Calculated properties

At the LDA level, wurtzite CdS [P63mc] (-0.75% uniaxial strain along [1-100]) shows a strain energy of 0.209 meV per atom and a uniaxial stress σ (positive in tension) of -0.368 GPa.

At the r²SCAN+D4 level, orthorhombic perovskite lanthanum gallate (under +1.5% shear between [001] and [010]) shows a strain energy of 0.876 meV per atom and a shear stress component of 1.596 GPa.

At the rVV10 level, barium zirconate [I4/mcm, no. 140] (biaxially strained by -1.5% in the (001) plane) shows a strain energy of 6.511 meV per atom and an average in-plane stress (tensile positive) of -4.471 GPa.

At the SCAN+rVV10 level, ZnIn2TiO6 [R3] (-4.5% uniaxial strain along [0001], other dimensions held) shows a strain energy of 17.21 meV per atom and a uniaxial stress σ (positive in tension) of -10.52 GPa.

At the r²SCAN+D3(BJ)-ATM level, K2LiAlH6 [Fm-3m, no. 225] (+1.6% (001) biaxial strain, out-of-plane dimension fixed) shows a strain energy of 1.388 meV per atom and an average in-plane stress (tensile positive) of 1.161 GPa.

According to CHGNet 0.3.0 (machine-learned potential), La2Pd2O5 [P42/m] (+3% shear strain between [001] and [110]) has a strain energy of 0.505 meV per atom and a shear stress component of 0.417 GPa.

At the PBEsol level, TiSi3C4 [Pmm2, no. 25] (+1% (001) biaxial strain, out-of-plane dimension fixed) shows a strain energy of 3.127 meV per atom and an average in-plane stress (tensile positive) of 4.481 GPa.

According to AM05, Li3H3I2ClBr3 [Cm, no. 8] (+1% (001) biaxial strain, out-of-plane dimension fixed) has a strain energy of 0.363 meV per atom and an average in-plane stress (tensile positive) of 0.232 GPa.

At the HSE06 level, Mg2Hg3Se3Te2 [R3m] (+3% biaxial strain in the (0001) plane, other dimensions held) shows a strain energy of 16.66 meV per atom and an average in-plane stress (tensile positive) of 2.710 GPa.

According to PET-MAD-S 1.6 (machine-learned potential), Ga2AlN2P [Imm2, no. 44] (biaxially strained by +0.8% in the (001) plane) has a strain energy of 1.112 meV per atom and an average in-plane stress (tensile positive) of 1.546 GPa.

At the TM level, Pb4CdSTe4 [R-3m, no. 166] (under uniaxial strain of +3% in the [1-100] direction) shows a strain energy of 3.521 meV per atom and a uniaxial stress σ (positive in tension) of 1.238 GPa.

At the SevenNet-0 (machine-learned potential) level, distrontium germanide [Fm-3m, no. 225] (-1.5% [111] uniaxial strain, lateral dimensions fixed) shows a strain energy of 0.841 meV per atom and a uniaxial stress σ (positive in tension) of -0.485 GPa.

At the SOGGA level, Ca2AuBi [Fm-3m, no. 225] (biaxially strained by -0.75% in the (001) plane) shows a strain energy of 1.046 meV per atom and an average in-plane stress (tensile positive) of -0.804 GPa.

According to r2SCAN, Co2HfGa [P4/mmm, no. 123] (biaxially strained by +3% in the (001) plane) (remark: doubtful: the cells may be in different spin or electronic states, so their differences needn't come from the stated change) has a strain energy of -47.70 meV per atom.

According to rigid-ion Morse (force field), ordered Sn0.75Ge0.25O2 [P-4m2, no. 115] (biaxially strained by -1% in the (110) plane) has a strain energy of 2.044 meV per atom and an average in-plane stress (tensile positive) of -2.632 GPa.

At the MACE-MPA-0 (machine-learned potential) level, YbNi2Si2 [I4/mmm, no. 139] (biaxially strained by -0.75% in the (100) plane) shows a strain energy of 1.178 meV per atom and an average in-plane stress (tensile positive) of -1.678 GPa.

According to PET-OMat-S (machine-learned potential), CuAgHgSnSe2Te2 [C2, no. 5] (biaxially strained by -0.8% in the (010) plane) has a strain energy of 0.462 meV per atom and an average in-plane stress (tensile positive) of -0.318 GPa.

At the PET-OMat-S (machine-learned potential) level, ordered K0.5Na0.5BaBr3 [R3, no. 146] (biaxially strained by +1.5% in the (0001) plane) shows a strain energy of 1.213 meV per atom and an average in-plane stress (tensile positive) of 0.306 GPa.

According to WC, cadmium metastannate [P21/m, no. 11] (under uniaxial strain of -1.5% in the [010] direction) has a strain energy of 1.735 meV per atom and a uniaxial stress σ (positive in tension) of -2.435 GPa.

At the r2SCAN level, K4IBrCl2F4 [Amm2] (-4.5% biaxial strain in the (001) plane) shows a strain energy of 9.840 meV per atom and an average in-plane stress (tensile positive) of -1.508 GPa.

According to r2SCAN, ordered Cd0.8Hg0.2S0.8Te0.2 [Imm2, no. 44] (biaxially strained by -1% in the (001) plane) has a strain energy of 0.749 meV per atom and an average in-plane stress (tensile positive) of -0.444 GPa.

According to HISS+SOC, NbAs2 [C2/m] (-1.5% biaxial strain in the (100) plane) has a strain energy of 7.368 meV per atom and an average in-plane stress (tensile positive) of -4.683 GPa.

At the TM level, Ruddlesden-Popper Ba2SnO4 [I4/mmm] (+0.8% biaxial strain in the (001) plane) shows a strain energy of 1.367 meV per atom and an average in-plane stress (tensile positive) of 1.578 GPa.

According to r²SCAN+D3(BJ)-ATM, ordered Cd0.6Zn0.4S0.8Se0.2 [R3m, no. 160] (under uniaxial strain of -1% in the [11-20] direction) has a strain energy of 0.430 meV per atom and a uniaxial stress σ (positive in tension) of -0.595 GPa.

At the PET-OMat-S (machine-learned potential) level, Ti2Ge5C7 [R3m, no. 160] (biaxially strained by -2.4% in the (0001) plane) shows a strain energy of 17.60 meV per atom and an average in-plane stress (tensile positive) of -9.909 GPa.

At the PBEsol level, HP-Bi2O3 [P31c] (-0.8% biaxial strain in the (10-10) plane) shows a strain energy of 0.669 meV per atom and an average in-plane stress (tensile positive) of -0.894 GPa.

At the PET-OMat-S (machine-learned potential) level, Tl2ZrCl4IBr [Cm, no. 8] (+4.5% (001) biaxial strain, out-of-plane dimension fixed) (remark: doubtful: it relaxed to a cell whose proportions differ from the given one's by over 8%) shows a strain energy of 7.095 meV per atom and an average in-plane stress (tensile positive) of 0.583 GPa.

At the r²SCAN+D3(BJ) level, CdCN2 [R-3m] (+1.2% shear strain between [11-20] and [1-100]) shows a strain energy of 0.179 meV per atom and a shear stress component of 0.366 GPa.

At the LDA level, AgHSe [Aem2, no. 39] (biaxially strained by +3% in the (100) plane) shows a strain energy of 3.248 meV per atom and an average in-plane stress (tensile positive) of 0.870 GPa.

According to PBEsol, K2PbSe2O8 [R-3m, no. 166] (biaxially strained by -2.4% in the (11-20) plane) has a strain energy of 4.274 meV per atom and an average in-plane stress (tensile positive) of -1.945 GPa.

At the r2SCAN level, Zn2Cd3SSe4 [Imm2] (+1.5% biaxial strain in the (001) plane, other dimensions held) shows a strain energy of 4.330 meV per atom and an average in-plane stress (tensile positive) of 1.746 GPa.

According to r2SCAN, KLiPdCl6 [P312] (-0.8% biaxial strain in the (11-20) plane) has a strain energy of 0.264 meV per atom and an average in-plane stress (tensile positive) of -0.197 GPa.